DFT results

* free-standing (101) slab of tetragonal (P42/nmc) HfO2 with 6 cation layers, orientation given for a 3.6 × 3.6 × 5.2 Å bulk cell, uncapped, aluminum doping in the outermost cation plane, 2 Al in place of Hf with 1 oxygen vacancy per 45 Å² cell: r2SCAN+rVV10 (remark: this method missed its lab check; the doped film is only metastable; the doped film is only metastable with the dopants in the middle) solute segregation energy E_segr from the film's mid-thickness (negative for favourable segregation) -0.684 eV per Al
* unsupported (001) nanosheet comprising 6 cationic layers of orthorhombic Pca21-ZrO2, P ∥ c, 1×2 supercell of area 53 Å², 2 OH⁻/H⁺ adsorbate pairs on the +/− polar faces, 2 Al on Zr sites plus 1 V_O, dopants in the first cation layer at the + face: r2SCAN+rVV10 (remark: this method missed its lab check; includes a lasting rearrangement of the host; the doped film is only metastable with the dopants in the middle) solute segregation energy E_segr from the film's mid-thickness (negative for favourable segregation) -0.758 eV per Al